DFT results

DFT-HSE06 run on HgAg2GeS2Te2 (110) surface (No. 42), 9.0 Å slab (remark: doubtful: the cells may differ in a second way, such as a distortion that only some of them made, so their differences needn't come from the stated change) finished: calculated minimum direct band gap = 1.909 eV